First-principles data

When stannite Cu₂CdSnSe₄ (uniaxial [100] strain of -3%) is calculated with DFT (PBEsol), the strain energy per atom is 2.335 meV per atom and the longitudinal stress in uniaxial tension (+) or compression (−) is -0.983 GPa.

We ran r2SCAN+rVV10 on Sn₃Te₄ (R3̄m) and found that its unit-cell parameter a is 4.198 Å, its unit-cell parameter c is 45.29 Å, its theoretical density is 6.245 g cm⁻³, its mean nearest-neighbour distance is 2.939 Å, its shortest bond length from Te to its first coordination sphere is 2.912 Å and its maximum first-shell Te–neighbour separation r_max is 2.974 Å.

When LaPS (Pnma) (uniaxial [100] strain of -1.5%) is calculated with HSE06 hybrid DFT, the calculated min. direct gap is 1.311 eV, the strain energy per atom is 2.328 meV per atom and the longitudinal stress in uniaxial tension (+) or compression (−) is -2.119 GPa.

When IrCoCu₂Al₆ (P3m1) is calculated with DFT-LDA, the density of states within about 0.2 eV of the Fermi energy is 0.257 states/eV per atom.

When Ni2CoAl5 (Imm2) is calculated with DFT (PBEsol), the ΔH_f is -0.4 eV per atom.

We ran DFT (PBEsol) on a 2D sheet of SnGeSb₄Se₈ (remark: doubtful) and found that its IP is 5.5 eV.

We ran MACE-MPA-0 (machine-learned potential) on L12-ordered CrPt₃ and found that its polycrystalline longitudinal sound velocity is 4.708 km s⁻¹, its polycrystalline transverse sound velocity is 2.447 km s⁻¹ and its θ_D from elastic constants is 330.1 K.

We ran GAM on C3H5N9 (P-1) and found that its effective mass of electrons is 2.47 m0.